Computed values

- tetragonal rutile tin dioxide: r²SCAN+rVV10 mass per unit volume 6.95 g/cm^3, ΔE vs. competing phases -548 meV per atom, energy of cohesion 5.01 eV/atom; vs experimental value: density = 7 g/cm³ (tetragonal), cohesive energy = 1381.1 kJ/mol (enthalpy of atomisation at 298.15 K)
- Pb2Lu (P6/mmm, no. 191): r²SCAN mass per unit volume 11.31 g/cm^3, ΔE vs. competing phases 230 meV per atom, energy of cohesion 3.44 eV/atom, total density of states (TDOS) at E_F 0.62 per eV per atom
- ZnZr3O (Cmcm, no. 63): r²SCAN mass per unit volume 6.96 g/cm^3, ΔE vs. competing phases 1 meV per atom, energy of cohesion 5.61 eV/atom, total density of states (TDOS) at E_F 0.63 per eV per atom
- IrSr (R-3m, no. 166): r²SCAN+rVV10 mass per unit volume 7.07 g/cm^3, ΔE vs. competing phases 42 meV per atom, energy of cohesion 5.03 eV/atom, total density of states (TDOS) at E_F 0.73 per eV per atom
- Heusler InNi2Mg (Fm-3m, no. 225): revTPSS mass per unit volume 7.55 g/cm^3, total density of states (TDOS) at E_F 0.58 per eV per atom
- Th3La5N8 (R-3m, no. 166): r²SCAN mass per unit volume 8.63 g/cm^3, ΔE vs. competing phases 4 meV per atom, energy of cohesion 6.40 eV/atom, total density of states (TDOS) at E_F 0.29 per eV per atom
- hexagonal yttrium oxysulfide (P-3m1, no. 164): r²SCAN mass per unit volume 4.89 g/cm^3, ΔE vs. competing phases -105 meV per atom, energy of cohesion 6.89 eV/atom; vs experimental value: density = 4.86 g/cm³ (trigonal, 293 K)
- FeP4 (iron tetraphosphide) (C2221, no. 20): r²SCAN+rVV10 mass per unit volume 4.27 g/cm^3, ΔE vs. competing phases 23 meV per atom, energy of cohesion 4.18 eV/atom; vs experimental value: density = 4.22 g/cm³ (orthorhombic high-pressure (p), 298 K, X-ray density)
- BiScS2 (P21/m): r²SCANh mass per unit volume 5.31 g/cm^3, ΔE vs. competing phases 54 meV per atom
- Cd11Zn4NbTe16 (Fmm2): r²SCAN+rVV10 mass per unit volume 5.75 g/cm^3, ΔE vs. competing phases 79 meV per atom, energy of cohesion 2.57 eV/atom
- Sr4Cu2O7 (C2/m): r²SCAN+U mass per unit volume 5.44 g/cm^3, ΔE vs. competing phases 46 meV per atom, total density of states (TDOS) at E_F 0.16 per eV per atom
- CeNiB4 (I4/mmm): r²SCAN+rVV10 mass per unit volume 6.53 g/cm^3, ΔE vs. competing phases -18 meV per atom, energy of cohesion 6.36 eV/atom, total density of states (TDOS) at E_F 0.68 per eV per atom